Crystal; Space group; Functional; Magnetic moment [Bohr magnetons per atom]
Sn₃Pt₄NiSr₂; No. 115; r²SCAN; 0.00
Cs₃V₄O₁₄Te₂Cl; No. 58; r²SCAN+U; 0.00
Co₂Y₃La₂; No. 12; r²SCAN; 0.06
NaMo₂O₁₃P₃; No. 14; r²SCAN+U; 0.00
C₃₀H₂₄CoN₄O₈; No. 2; r²SCAN+rVV10; 0.04
CsNiO2; C2/m; r²SCAN+U; 0.25
Y6Ni2S; P21/c; r²SCAN; 0.14
UOs4P12; Im-3; r²SCAN; 0.12
Pu₂CS; No. 166; r²SCAN; 0.00
K₄As₃; No. 63; r²SCAN+rVV10; 0.00
rhombohedral Co₇Th₂; -; r²SCAN; 0.00
CeCsF₄; No. 62; r²SCAN+U; 0.17
SnMn₂S₄; No. 65; r²SCAN; 0.00
MnLiBO₃; No. 174; r²SCAN+U; 0.00
Ti4CuZn; P4/mmm; r²SCAN; 0.00
Sn₆Co₄Ca; No. 121; r²SCAN; 0.00